DFT results

Li2TaNbO6 (R3) by HSE06@PBE => theoretical E$_g$ 5.51 eV
willemite-II Si3N4 (I-43d), neutral Si vacancy, 28-atom cell, N-rich by MACE-MPA-0+D3(BJ) (machine-learned potential) => formation enthalpy 8.60 eV
Ta$_3$N$_5$ (Cmcm), (001) facet, 5.2 Å film by PW91 (remark: doubtful: it includes the strain energy of another functional's geometry) => surface energy 1.84 J/m^2
LaBiO$_2$I$_2$, 2D slab by DFT-PBE => unit cell dimension a 4.108 angstrom, thickness between the outermost atoms 6.220 angstrom
Ti$_2$ZrSnO$_8$ (I$\bar{4}$) by PBE+U (remark: doubtful: it includes the strain energy of another functional's geometry) => alloy formation enthalpy from the I41/a parent compounds TiZrO$_4$ and TiSnO$_4$ 1.688 meV atom⁻¹
Hg$_3$Zn$_3$Se$_3$Te$_2$S (P31m) by DFT-PBE => polycrystalline transverse sound velocity 1.654 km/s, Debye temperature derived from elastic moduli 181.2 K
WSeTe (P6$_3$mc), 2D slab, 1 layer by DFT-PBE => hole effective mass (harmonic mean over directions) 0.520 m_e
trigonal ordered GaTe$_{0.25}$S$_{0.25}$Se$_{0.5}$ (P3m1), Br on the S site, 1 in 4 by DFT (LDA) => theoretical largest spacing between adjacent energy levels near the Fermi level 0.268 eV, theoretical energy gap between occupied and unoccupied states 0.000 eV